Simulation summary

Task: estimate the r²SCAN ΔSCF on r²SCAN+rVV10 geometries result for a C atom (in C7H20NSi, which has no bond to the surface; bonded to 3 H and C; one of 2 alike) of reacted SiMe3(NEt2) (turned into C7H20NSi (with H from the slab, with no bond to the surface)) on amorphous SiO2 with 4.1 OH groups/nm² (coverage 0.69 per nm²) (remark: not checked against measurements; one small patch, and a learned potential made the glass; the surface is metastable, as it has a lower form; other products may be lower).
Answer: core-level C 1s binding-energy shift (relative to C bonded to 3 H and C in gaseous SiMe3(NEt2)) 0.84 eV, initial-state part of the C 1s shift (relative to C bonded to 3 H and C in gaseous SiMe3(NEt2)) 1.34 eV and final-state (screening) part of the C 1s shift (relative to C bonded to 3 H and C in gaseous SiMe3(NEt2)) -0.50 eV

Task: estimate the PBEsol ΔSCF on r²SCAN+rVV10 geometries result for a C atom (in C6H15O3Si; bonded to 2 H, O and C; one of 3 alike) of the adsorbed product of the step O-H* + Si(OEt)4 → O-Si(OEt)3* + EtOH on OH-terminated m-HfO2(-111) (terminal OH: 2.3 nm⁻², bridging OH: 2.3 nm⁻²) (coverage 0.76 per nm²) (remark: not checked against measurements; the product may have lower forms).
Answer: core-level C 1s binding-energy shift (relative to C bonded to 2 H, O and C in gaseous Si(OEt)4) -0.80 eV

Task: estimate the RPBE ΔSCF on r²SCAN+rVV10 geometries result for a C atom (in C14H16Ru; bonded to H, 2 C and Ru; one of 5 alike) of reacted Ru(EtCp)2 (split into C14H16Ru (on Ru) and 2 × H (on Ru)) on bare Ru(0001) (coverage 0.99 per nm²) (remark: not checked against measurements; other products may be lower).
Answer: C 1s binding energy shift relative to C bonded to H, 2 C and Ru in gas-phase Ru(EtCp)2 (1.43, 1.43 and 2.18 Å from its heavy neighbors), with the adsorbate-free surface's work function added -0.50 eV